First-principles data

According to DFT-r2SCAN, the V(Ga)–Be(Ga) pair in GaAs (gallium arsenide) (net spin moment: 0 μB for charge 0, 1 μB for charge -1, metastable defect configuration for charge -1) (remark: the same atoms are lower as another defect; the spin is unsure; may be a broken-symmetry spin state) has a mass-weighted displacement ΔQ between the charge states (0/-1) of 3.53 amu^½ Å and a largest displacement of an atom between the charge states (0/-1) of 0.23 Å.

According to rev-vdW-DF2, the reaction Si2H6* → SiH3SiH2* + H* on Ir(211) precovered with 1.6 acac per nm² (1.82 nm² cell, acac: acetylacetonate) (remark: this method missed its lab check on clean surfaces' barriers; it may split as it lands; the layer has a lower arrangement that the search missed; the search may have missed a lower arrangement of the layer; the saddle is mainly another motion than the bond's breaking; a reactant or product has no intact minimum) has an activation barrier from the adsorbed reactant of 0.04 eV.

According to DFT-r2SCAN, Mo on Al's site in Ga7AlAs8 (space group F-43m) (an ordered alloy) (remark: this charge state isn't settled) has a Bader charge of the Mo atom (defect charge 0) of 0.87 e.

According to r2SCAN+rVV10, a surface O atom (bonded to H and 2 La; accepting an H bond from O; 0.1 Å below the adsorbate-free surface's top heavy atom) beside reacted SiH2I2 (split into H2ISi (on O) and I (on La)) on hydroxylated (0001) slab of hexagonal La2O3 (OH coverage: 10.0 nm⁻²) (adsorbed at an areal density of 0.83/nm²) (remark: one of several forms of this termination; the surface is metastable, as it has a lower form; other products may be lower) has a bond length O-H of 0.96 Å, a shortest bond length O-La of 2.50 Å, a longest bond length O-La of 2.52 Å and a hydrogen-bond length from H to its acceptor (accepted from O) of 1.53 Å.

According to PW6B95-D3(BJ)//ωB97X-D3(BJ), the gas-phase oxidative addition NiCl2 + CH3CH2I → Ni(C2H5)Cl2I (remark: the same calculation in ωB97M-V missed its lab check on activation energies; backside and radical paths weren't searched) has an activation enthalpy at 298 K (from separated reactants, triplet path) of 87.5 kJ/mol.

At the r2SCAN on HSE06 geometries level, Pd(Zr) in baddeleyite (ZrO2) (charge -1, spin 1/2, about C1 symmetry, nucleus: O with 1 Pd at 1.97 Å and 2 Zr at 2.06 to 2.09 Å, 1.97 Å from the atom with the most spin) shows a quadrupole coupling eQVzz/h of ¹⁷O of -6.32 MHz and a net spin on the atom (in its Voronoi cell) of 0.015 electrons.

According to PBEsol on HSE06 geometries, Mg on C's site next to a vacancy of C in C (space group Fd-3m) (charge -2, spin 1, about D3d symmetry) (remark: such values missed their lab check; not corrected for spin contamination) has a zero-field splitting D (spin-spin part only) of 812 MHz and a size of the zero-field splitting E (spin-spin part only) of 0.00 MHz.

According to DFT-r2SCAN, interstitial hydrogen close to the interface between pseudomorphic Al0.5Ga0.5N and GaN(0001) (0.1 Å into the Al0.5Ga0.5N from interface 2, the N face, (000-1), of GaN against Al0.5Ga0.5N, bonded to 1 Ga + 1 N at charge +1, bonded to 2 Al + 1 Ga at charge -1) (remark: one site in one model; the same calculation in HSE06 missed its lab check) has an effective correlation energy U (charge 0) of -1.66 eV.

At the HSE06 ΔSCF on r2SCAN+rVV10 geometries level, a C atom (bonded to 3 H and N; one of 6 alike) of intact adsorbed ZrCp(NMe2)3 on OH-terminated amorphous Al2O3 (7.2 OH nm⁻²) (adsorbed at an areal density of 0.45/nm²) (remark: not checked against measurements; one small patch, and a learned potential made the glass; the surface is metastable, as it has a lower form; at best metastable, as a reacted form is lower; a bond of the surface opens) shows a core-level C 1s binding-energy shift (relative to C bonded to 3 H and N in gaseous ZrCp(NMe2)3) of 0.04 eV.

According to DFT-r2SCAN, an ordered alloy formed by replacing 1 out of every 8 Ti atoms with Co in TiN (titanium nitride) (space group Fm-3m, No. 225) (neutral Ti7CoN8 cell of symmetry Fm-3m, in tension along [100], other stresses relaxed) has a true tensile stress (at 15% tensile strain) of 32.3 GPa, a true tensile stress (at 17.5% tensile strain) of 32.0 GPa and a true tensile stress (at 20% tensile strain) of 31.1 GPa.

At the DFT-r2SCAN level, Co(Hf) in ordered Hf0.5Zr0.5O2 (space group Cmmm, No. 65) shows a local moment on the Co atom (charge +1, in its PAW sphere) of 1.38 μB, a local moment on the Co atom (charge 0, in its PAW sphere) of 0.96 μB, a local moment on the Co atom (charge -2, in its PAW sphere) of 2.69 μB and a local moment on the Co atom (charge -3, in its PAW sphere) of 1.99 μB.

According to PBEsol on r2SCAN geometries, Os(Mo) in cubic Mo3Si (molybdenum silicide) (space group Pm-3n, No. 223) (remark: not checked against measurements) has a solution energy (against bulk Os and bulk Mo) of 0.94 eV.